Calculated properties

(001)-oriented monoclinic HfO2 with an aminated surface of 3.8 NH2 bridges and 3.8 OH bridges per nm², reaction N-H* + RuO4 → N-RuO3(OH)* (with one of the surface's N pulled off it and onto the Ru in the product's settled form), 1.06 nm² cell
functional: r²SCAN+rVV10
remark: not checked against measurements; the slab has a lower form
reaction energy from the separated reactants to the adsorbed products, with the surface annealed: -1.12 eV

bare Cu(111) surface, reaction HfCl4 → HfCl3* + Cl* at a full inhibitor layer of phenylphosphonic acid (bound by PhPO3H2 → PC6H6O3* + ½ H2; 4.7 per nm²), less one molecule per cell,, 1.48 nm² cell
functional: r²SCAN+rVV10
remark: the inhibitors move aside, over an unknown barrier
r‡(Hf–Cl) for the reacting atoms: 3.25 angstrom
r‡(Cl–Cu) for the reacting atoms: 2.45 angstrom

SiO2(101) (α-cristobalite, 4.9 single SiOH/nm²), reaction O-[C3H9Si]* + HfCl4 → O-HfCl3* + [C3H9Si]Cl at a full inhibitor layer of (dimethylamino)trimethylsilane (bound by SiMe3(NMe2) + H* → SiC3H9* + C2H7N; 2.5 per nm²), less one molecule per cell,, 1.63 nm² cell, gas at 10 Pa
functional: transition-state theory on rev-vdW-DF2//r²SCAN+rVV10
remark: not checked against measurements; with estimated vibrations
log10 of the first-order rate constant for reaction of the adsorbed species, in s⁻¹, at 250 °C: -7.2

bare W(110) surface, reaction HfCl4 → HfCl3* + Cl* at a full inhibitor layer of ethanol (bound by EtOH → C2H5O* + ½ H2; 6.7 per nm²), 1.48 nm² cell, gas at 10 Pa
functional: transition-state theory on rev-vdW-DF2//r²SCAN+rVV10
remark: not checked against measurements; an inhibitor lifts off the surface, over an unknown barrier; from a constrained structure, not a true saddle; includes a rearrangement of the surface; the inhibitors move aside, over an unknown barrier; the top may be a constrained point on the way into the layer; with estimated vibrations
log10 of the first-order rate constant for reaction of the adsorbed species, in s⁻¹, at 250 °C: -0.8

O-terminated TiN(111) with 1 ML O on the sites of the next N layer and H on 1/3 of the O atoms, reaction O-H* + Mo(cht)(CO)3 → O-Mo(CO)3(cht·H)* (Mo(cht)(CO)3 = tricarbonyl(cycloheptatriene)molybdenum), 0.93 nm² cell, gas at 10 Pa
functional: transition-state theory on r²SCAN+rVV10
remark: this method missed its lab check on sticking probabilities; a higher saddle may lie on the way; a lower path may exist; a structure isn't fully relaxed; crowded by its periodic images
log10(k_rev/s⁻¹) at 250 °C: 4.9

amorphous Al2O3 with 7.2 OH per nm², reaction GaCl3 → GaCl2* + Cl* at a full inhibitor layer of aniline (bound by aniline + OH* → C6H6N* + H2O; 4.5 per nm²), less one molecule per cell,, 1.11 nm² cell, gas at 10 Pa
functional: transition-state theory on r²SCAN+rVV10
remark: not checked against measurements; from a constrained structure, not a true saddle; one patch of a glass that a learned potential made; the slab has a lower form; the top may be a constrained point on the way into the layer; with estimated vibrations
log10 of the frequency factor for reaction of the adsorbed molecule in s⁻¹ at 250 °C: 13.5
log10 of the first-order rate constant for reaction of the adsorbed species, in s⁻¹, at 250 °C: 10.0

Si0.5Ge0.5(100), with OH on each dimer's Si and H on its Ge, on alternate sides of the row versus methylated amorphous SiO2 (a model of SiOCH), with 2.8 Si-CH3 and 1.4 OH per nm², initial uptake of bis(ethylcyclopentadienyl)ruthenium with no inhibitor, precursor at 10 Pa
functional: transition-state theory on r²SCAN+rVV10 (no better than guessing on published processes)
remark: this method missed its lab check on sticking probabilities; first steps on ideal surfaces, not a film's selectivity; one patch of a glass that a learned potential made; the limits are for a further step that takes 1 s or no time; the slab may have a lower form; this approach missed its lab check on selectivity; uptake on SiOCH may be too high; uptake on hydroxylated SiGe may be too high
lower limit of log10 of the uptake rate on hydroxylated SiGe over that on SiOCH (150 °C): -0.2
upper limit of log10 of the uptake rate on hydroxylated SiGe over that on SiOCH (150 °C): 3.7

a-TiO2 at 4.1 OH nm⁻² with surface-bound O-Ru(C6H6)(chd·H)* from the Ru(C6H6)(chd) + O-H* step that moves H onto chd, reaction Ru(C6H6)(chd·H)* + H2 → RuH(C6H6)* + chd·H2, 1.46 nm² cell
functional: r²SCAN+rVV10
remark: one patch of a glass that a learned potential made
newly formed Ru-H bond length in the product: 1.61 angstrom

bare Mo(110), reaction Mo(CO)6 → Mo(CO)5* + CO* at a full inhibitor layer of 2,2,6,6-tetramethyl-3,5-heptanedione (enol) (bound by Hthd → C11H19O2* + ½ H2; 1.3 per nm²), 1.54 nm² cell, gas at 10 Pa
functional: transition-state theory on optB88-vdW//r²SCAN+rVV10
remark: not checked against measurements; from a constrained structure, not a true saddle; the rate leaves out the wait in a deeper state, so may be far too fast; the top may be a constrained point on the way into the layer; with estimated vibrations
log10(k_rev/s⁻¹) at 250 °C: -20.5
log10 γ (γ = reaction probability per collision) at 250 °C: -2.4

4H-SiC(0001):H (one Si–H bond per topmost Si), reaction Si-H* + Hf(MeCp)2Me(OMe) → Si-Me* + HfH(MeCp)2(OMe) (Hf(MeCp)2Me(OMe) = methoxo(methyl)bis(methylcyclopentadienyl)hafnium), 0.98 nm² cell
functional: optB88-vdW//r²SCAN+rVV10
remark: not checked against measurements; on the hexagonally stacked one of this polytype's two terraces
adsorbed-product state energy with respect to the isolated reactants: -1.20 eV
E(separated products) − E(separated reactants): -0.26 eV
desorption energy E_des of the gas-phase product: 0.94 eV

bare Ru(10-10) surface, reaction Hf(NMe2)4 → C8H23HfN4* + H* (by C-H scission; Hf(NMe2)4 = tetrakis(dimethylamido)hafnium) at a full inhibitor layer of (dimethylamino)trimethylsilane (bound by SiMe3(NMe2) → SiC5H14N* + ½ H2; 2.2 per nm²), less one molecule per cell,, 0.92 nm² cell
functional: rev-vdW-DF2//r²SCAN+rVV10
remark: not checked against measurements; its electronic state is in doubt; r2SCAN+rVV10's magnetism here may be an artefact
transition-state level, with the zero of energy at the separated reactants: -0.65 eV
ΔE‡ shift of the TS level by the inhibitor (inhibited − uninhibited, best site on each): 3.20 eV
adsorbed-product state energy with respect to the isolated reactants: -1.50 eV

Si0.5Ge0.5(100) whose mixed Si-Ge dimers bear OH on Si and H on Ge, on alternating sides of the row, reaction O-[C3H9Si]* + MoCl5 → O-MoCl4* + [C3H9Si]Cl at a full inhibitor layer of (dimethylamino)trimethylsilane (bound by SiMe3(NMe2) + H* → SiC3H9* + C2H7N; 3.3 per nm²), less one molecule per cell,, 1.22 nm² cell
functional: rev-vdW-DF2//r²SCAN+rVV10
remark: not checked against measurements; one random arrangement of the alloy
adsorbed-product state energy with respect to the isolated reactants: 0.33 eV
E(separated products) − E(separated reactants): -0.46 eV

amorphous MoO3 with 4.1 OH per nm² (a model of molybdenum's native oxide), reaction C4H12NSi* + H2O → C4H13NOSi + H* at a full inhibitor layer of bis(dimethylamino)dimethylsilane (bound by SiMe2(NMe2)2 + H* → SiC4H12N* + C2H7N; 2.0 per nm²), 1.46 nm² cell, gas at 10 Pa
functional: transition-state theory on rev-vdW-DF2//r²SCAN+rVV10
remark: r2SCAN+rVV10 missed its lab check on layers' densities and losses; from a constrained structure, not a true saddle; one patch of a glass that a learned potential made; with estimated vibrations
Arrhenius activation energy of the surface reaction starting from the adsorbed state at 250 °C: 0.66 eV
log10 of the first-order rate constant for reaction of the adsorbed species, in s⁻¹, at 250 °C: 8.9
log10 γ (γ = reaction probability per collision) at 250 °C: -5.5

Si(110) surface with each topmost Si atom capped by one hydrogen atom, reaction Si-H* + MoO2Cl2 → Si-Cl* + MoHO2Cl, 1.25 nm² cell, gas at 10 Pa
functional: transition-state theory on optB88-vdW//r²SCAN+rVV10
remark: r2SCAN+rVV10 missed its lab check on sticking probabilities
Arrhenius activation energy of the surface reaction starting from the adsorbed state at 250 °C: 1.29 eV
log10 of the first-order rate constant for reaction of the adsorbed species, in s⁻¹, at 250 °C: -0.5
log10(k_rev/s⁻¹) at 250 °C: 3.9
log10 γ (γ = reaction probability per collision) at 250 °C: -13.5

bare Co(0001), reaction MoO2Cl2 → MoOCl2* + O* at a full inhibitor layer of butylphosphonic acid (bound by BuPO3H2 → PC4H10O3* + ½ H2; 5.4 per nm²), 1.47 nm² cell
functional: r²SCAN+rVV10
remark: not checked against measurements; the inhibitors move aside, over an unknown barrier
adsorbed-product state energy with respect to the isolated reactants: 0.59 eV